Simulation summary

Q: What does DFT-PBEsol give for K2SnSTe2 (P3m1, #156)?
A: The density ρ is 4.238 g/cc, the avg. NN distance r_NN is 3.092 Å, the lattice parameter along the a axis is 4.098 Å, the c-axis lattice parameter is 13.04 Å and the average nearest-neighbor distance at the 6-coordinate K site is 3.410 Å.

Q: What does DFT-r2SCAN give for Li (Im-3m) (-1.2% uniaxial strain along [001])?
A: The density ρ is 0.548 g/cc, the avg. NN distance r_NN is 3.013 Å, the d_min(Li–first shell) is 3.013 Å, the longest center-to-vertex distance in the Li coordination polyhedron is 3.013 Å and the average transverse strain is 0.659 %.
In the lab, unstrained Li (Im-3m) shows a density of 0.53 g/cm³.

Task: estimate the DFT-HSE06 result for AuPO4 (gold(III) phosphate) (I-4, #82).
Answer: density ρ 6.379 g/cc, avg. NN distance r_NN 1.612 Å, lattice parameter along the a axis 5.919 Å, c-axis lattice parameter 4.338 Å and average nearest-neighbor distance at the 4-coordinate P site 1.539 Å

Task: estimate the DFT-r2SCAN result for HfTaTi2N4 (Cmmm, #65).
Answer: density ρ 10.23 g/cc, avg. NN distance r_NN 2.169 Å, lattice parameter along the a axis 6.182 Å, lattice parameter b 8.698 Å, c-axis lattice parameter 3.085 Å and average nearest-neighbor distance at the 6-coordinate Ta site 2.166 Å

Task: estimate the DFT-r2SCAN result for Cu4Pt (C2/m, #12).
Answer: density ρ 12.10 g/cc, avg. NN distance r_NN 2.536 Å, lattice parameter along the a axis 8.150 Å, lattice parameter b 3.707 Å, c-axis lattice parameter 5.761 Å and lattice angle β of the conventional cell 134.9 deg

Task: estimate the DFT-r2SCAN result for Mo2Co (I4/mcm, #140).
Answer: density ρ 10.04 g/cc, avg. NN distance r_NN 2.478 Å, lattice parameter along the a axis 5.904 Å, c-axis lattice parameter 4.761 Å and average nearest-neighbor distance at the 15-coordinate Mo site 2.871 Å

Q: What does DFT-r2SCAN give for BaRh2Cu3 (P6/mmm, #191)?
A: The density ρ is 8.867 g/cc and the c-axis lattice parameter is 4.284 Å.

Q: What does DFT-PBEsol give for EuMg6In2 (P4/mmm, #123)?
A: The density ρ is 3.944 g/cc, the avg. NN distance r_NN is 2.986 Å, the lattice parameter along the a axis is 4.562 Å, the c-axis lattice parameter is 10.67 Å and the average nearest-neighbor distance at the 16-coordinate Eu site is 3.693 Å.

Q: What does DFT-HSE06 give for Zr2TiSiO8 (Imm2, #44)?
A: The density ρ is 4.930 g/cc, the avg. NN distance r_NN is 1.875 Å, the lattice parameter along the a axis is 6.487 Å, the lattice parameter b is 6.581 Å, the c-axis lattice parameter is 6.097 Å and the average nearest-neighbor distance at the 6-coordinate Si site is 1.835 Å.

Task: estimate the DFT-PBEsol result for YPdP (P63/mmc, #194).
Answer: density ρ 6.857 g/cc, avg. NN distance r_NN 2.589 Å, lattice parameter along the a axis 4.109 Å, c-axis lattice parameter 7.495 Å and average nearest-neighbor distance at the 12-coordinate Y site 3.023 Å

Q: What does DFT-HSE06 give for Ga2AlBSb4 (P-42m, #111)?
A: The density ρ is 5.310 g/cc, the avg. NN distance r_NN is 2.462 Å, the lattice parameter along the a axis is 5.934 Å, the c-axis lattice parameter is 5.899 Å and the mean first-shell distance ⟨R⟩ for the Sb site is 2.354 Å.

Q: What does DFT-r2SCAN give for Al5P2AsBi2 (C2, #5)?
A: The density ρ is 4.579 g/cc, the avg. NN distance r_NN is 2.464 Å, the lattice parameter along the a axis is 13.04 Å, the lattice parameter b is 5.856 Å, the c-axis lattice parameter is 9.230 Å and the lattice angle β of the conventional cell is 134.8 deg.